Calculated properties

Ca8PdAg2 intermetallic [C2/m] by r²SCAN -> zz component of the Pd electric-field-gradient tensor in its principal axis system -1.85 ×10²¹ V/m², electric field gradient asymmetry η at the palladium nucleus 0.98, magnitude of the Pd quadrupole coupling constant 29.5 MHz, highest pure quadrupole resonance frequency of palladium 7.84 MHz, zz component of the Ag electric-field-gradient tensor in its principal axis system 0.62 ×10²¹ V/m², electric field gradient asymmetry η at the silver nucleus 0.81
GeSb2Te4 [Pbam] by r2SCAN+SOC -> electronic band gap at the r2SCAN+SOC level 0.19 eV
lutetium copper sulfide LuCu3S3 [R-3] by r2SCAN+SOC -> spin-splitting energy ΔE (VB) 0.00 meV, valence-band spin-splitting coefficient α 0.00 eV Å, conduction-band spin splitting 0.00 meV, CB spin-splitting coefficient α 0.00 eV Å
barium cobalt oxide BaCo3O6 [C2/m] by r2SCAN+U -> shear modulus 56.4 GPa, modulus of elasticity 146 GPa, negative ratio of transverse to axial strain 0.30, mass per unit volume 5.35 g cm⁻³, incompressibility K 116 GPa, universal anisotropy index (5G_V/GR + KV/KR − 6) 2.9
silver lead palladium bromide Ag2PbPdBr8 [P2/m] by r2SCAN+rVV10 -> interband part of Im ε(ω) at a photon energy of 3 eV 2.0, interband part of Im ε(ω) at a photon energy of 5 eV 3.8
ScHfZrAl intermetallic [Pmmm] by r²SCAN -> ρλ figure of merit along the worst transport axis 16.8 ×10⁻¹⁶ Ω m²
cesium calcium indium chloride Cs3Ca2InCl9 [P-3m1] by r2SCAN+rVV10 -> Cs 5p electron count per atom (filled states) 6.0, occupied Cs 5p band centre relative to the VBM -8.92 eV, In 5s electron count per atom (filled states) 1.3, occupied In 5s band centre relative to the VBM -4.23 eV, In 5p electron count per atom (filled states) 1.2, Cl 3p electron count per atom (filled states) 5.7
Mg4Pd5Sn6 intermetallic [R3m] by r²SCAN -> volume-specific absorption cross-section σ_abs/V of a small sphere in H₂O (400–700 nm) 30 μm²/μm³, volume-specific absorption cross-section σ_abs/V of a small sphere in H₂O (700–1350 nm) 3.4 μm²/μm³
ZrTi2InB [P4/mmm] by r²SCAN -> orbital-resolved DOS at EF for Zr 4d (eV⁻¹ per Zr atom) 0.27, orbital-resolved DOS at EF for Ti 3d (eV⁻¹ per Ti atom) 0.48, orbital-resolved DOS at EF for In 5s (eV⁻¹ per In atom) 0.001, orbital-resolved DOS at EF for In 5p (eV⁻¹ per In atom) 0.009, orbital-resolved DOS at EF for B 2p (eV⁻¹ per B atom) 0.031
palladium vanadium oxide Pd2VO6 [P4_2/mnm] by r²SCAN -> Pd 4d electron count per atom (filled states) 7.8, occupied Pd 4d band centre relative to the VBM -4.68 eV, V 3d electron count per atom (filled states) 2.9, occupied V 3d band centre relative to the VBM -3.79 eV, O 2p electron count per atom (filled states) 4.8, occupied O 2p band centre relative to the VBM -4.22 eV
cesium lead molybdenum fluoride CsPbMoF6 [Imma] by r2SCAN+U shifted to the HSE06 gap -> refractive index along the a axis at 589 nm 1.66, real part of the refractive index for E ∥ b at 589 nm 1.69, refractive index along the c axis at 589 nm 1.68
Fe2Pt3Cu2 [Cmmm] by r²SCAN -> mass per unit volume 14.5 g cm⁻³
CaCr2(P2O7)2 [P1] by r2SCAN+U -> pressure derivative of the band gap 41.7 meV/GPa, computed ∂Eg/∂(ln V) -3.58 eV, computed volume deformation potential of the minimum direct band gap -3.56 eV, logarithmic volume derivative of the magnetic moment 0.06, incompressibility K 85.8 GPa
SrAg5Sn2 [Immm] by r²SCAN -> ρλ figure of merit along the worst transport axis 17.5 ×10⁻¹⁶ Ω m²
lithium copper palladium chloride LiCuPdCl6 [P4_2nm] by r²SCAN -> energy above the convex hull 49 meV per atom, E_coh per atom 2.87 eV/atom, mass per unit volume 3.41 g cm⁻³
rubidium magnesium oxide Rb6MgO4 [P6_3mc] by r²SCAN -> energy above the convex hull 0.0 meV per atom, E_coh per atom 3.01 eV/atom, mass per unit volume 4.23 g cm⁻³